DFT results

Formula & Space group & Method & Remark & Formation energy referenced to the Amm2 phases of CdZn3S4 and CdZn3Te4 [meV atom⁻¹] \\
\hline
CdZn3Te3S & Amm2 & HSE06 & doubtful: it includes the strain energy of another functional's geometry & 17.83 \\